Simulation summary

Calculations on orthorhombic ZrTiTa₂Si₄Ge₄ (Pmm2) with DFT (r2SCAN) yield a ρ_calc of 7.526 g/cm³, a mean nearest-neighbour (NN) spacing of 2.622 Å, an a-axis length of 3.467 Å, a lattice constant b of 6.928 Å, a unit-cell parameter c of 8.305 Å and a mean Si-site bond distance (CN = 8) of 2.568 Å.
With hybrid DFT (HSE06), we obtain for monoclinic Cd₃Hg₂Se₃TeS (Cm) a ρ_calc of 6.361 g/cm³, a mean nearest-neighbour (NN) spacing of 2.638 Å, an a-axis length of 22.75 Å, a lattice constant b of 4.379 Å, a unit-cell parameter c of 6.178 Å and a cell angle beta (conventional cell) of 105.7 degrees.
With hybrid DFT (HSE06), we obtain for orthorhombic Cs₂CdSnTeSe₃ (Cmc2₁) a ρ_calc of 4.929 g/cm³, a mean nearest-neighbour (NN) spacing of 2.876 Å, an a-axis length of 12.76 Å, a lattice constant b of 12.46 Å and a unit-cell parameter c of 7.307 Å.
With DFT (r2SCAN), we obtain for rhombohedral Ir₄B (R3̄m) a ρ_calc of 19.48 g/cm³, a mean nearest-neighbour (NN) spacing of 2.198 Å, an a-axis length of 5.493 Å, a unit-cell parameter c of 15.26 Å and an Ir-site bond distance averaged over the first neighbor shell of 2.532 Å.
With DFT (r2SCAN), we obtain for monoclinic NiTa₂Ge₂ (C2/m) a ρ_calc of 12.57 g/cm³, a mean nearest-neighbour (NN) spacing of 2.416 Å, an a-axis length of 9.713 Å, a lattice constant b of 3.743 Å, a unit-cell parameter c of 9.300 Å and a cell angle beta (conventional cell) of 117.9 degrees.
Calculations on tetragonal Ag₅SbO₄Te (P4/nmm) with DFT (r2SCAN) yield a ρ_calc of 7.147 g/cm³, a mean nearest-neighbour (NN) spacing of 2.184 Å, an a-axis length of 7.349 Å, a unit-cell parameter c of 7.338 Å and a mean Te-site bond distance (CN = 4) of 2.679 Å.
Calculations on orthorhombic CoAuIn (Imma) with DFT (r2SCAN) yield a ρ_calc of 10.88 g/cm³, a mean nearest-neighbour (NN) spacing of 2.659 Å, an a-axis length of 5.461 Å, a lattice constant b of 6.774 Å, a unit-cell parameter c of 6.117 Å and a mean Co-site bond distance (CN = 10) of 2.673 Å.
With DFT (r2SCAN), we obtain for Nb2TaC2 (C2/c) a ρ_calc of 9.944 g/cm³, a mean nearest-neighbour (NN) spacing of 2.148 Å, an a-axis length of 5.454 Å, a lattice constant b of 9.359 Å, a unit-cell parameter c of 5.452 Å and a cell angle beta (conventional cell) of 110.3 degrees.